Simulation summary

WC predicts that CoAl [P6$_3$/mmc] (remark: doubtful) has a ⟨v$_F$⟩ of 3.044 10⁵ m/s.